First-principles data

clean Mo(110), C atom (bonded to 3 H and C) of intact adsorbed BuOH, coverage 0.89 per nm²; PBEsol ΔSCF on r2SCAN+rVV10 geometries (remark: its lab check passed, but had no case like this; the hole is probably overscreened in this small cell); core-level C 1s binding energy (from the Fermi level, calibrated to one measured line): 284.77 eV